compound & space group & functional & energy separation between the two highest valence bands [eV] \\
\hline
Rb2SiBr6 & Fm-3m & r2SCAN+rVV10 & 0.00 \\